Calculated properties

HISS run on monoclinic HfO2, Ti_Hf-V_O complex, 3-coordinate O site, mean O–Hf bond length 2.08 Å, spin-only moments 0 μB (charge +2) and 1 μB (charge +1) (remark: the host also self-traps holes; such values missed their lab check) finished: vertical emission energy for radiative capture of a hole by the defect in charge state +1 = 2.13 eV, E_opt (vertical), hole photoionization to the valence band from charge +2 = 4.45 eV
HSE06 on r2SCAN geometries run on amorphous In-Ga oxide (In:Ga = 1:1), H atom (neighbours Ga at 1.60 Å (which has 2 O), In at 2.02 Å (5 O); nearest O at 2.36 and 2.43 Å) at an O vacancy with one H 2.4 Å away (charge -1; as H on metal; the missing O was bonded to 1 In and 2 Ga; the metals nearest to the vacant site are Ga at 1.3 Å, In at 1.9 Å, Ga at 2.2 Å, Ga at 3.6 Å and In at 3.6 Å) (remark: such values missed their lab check, which had only other elements; a learned potential made the glass; metals trap two of the electrons, and in HSE06 such forms are almost never as stable as charge +1) finished: nuclear quadrupole coupling constant C_Q of ²H = 0.094 MHz, asymmetry parameter η of the electric field gradient tensor = 0.03
DFT-r2SCAN run on Si2N2O [Cmc21], Cu on Si's site, net spin 3 μB at charge 0 and 2 μB at charge -1 (remark: such values missed their lab check) finished: E(q = 0, Req of q = -1) − E(q = 0, Req of q = 0) = 0.56 eV, Huang-Rhys parameter for charge state 0, from the relaxed geometry of charge state -1 = 11, accepting-mode phonon energy ħΩ for charge state 0, along the 0/-1 configuration coordinate = 35 meV, E(q = -1, Req of q = 0) − E(q = -1, Req of q = -1) = 0.59 eV, Huang-Rhys parameter for charge state -1, from the relaxed geometry of charge state 0 = 11, accepting-mode phonon energy ħΩ for charge state -1, along the 0/-1 configuration coordinate = 37 meV
DFT-HSE06 run on monoclinic Ga2O3, Rh_Ga center, charge +2, spin 1, on the Ga site with 6 O at a mean 2.00 Å, about Cs symmetry, nucleus: Ga with 4 O at 1.81 to 1.91 Å, 3.38 Å from the atom with the most spin, mean of 2 alike (remark: the isotropic part lacks core polarization) finished: A_iso(⁶⁹Ga) = -11.1 MHz, axial hyperfine coupling constant b of ⁶⁹Ga (with A∥ = a + 2b) = 1.20 MHz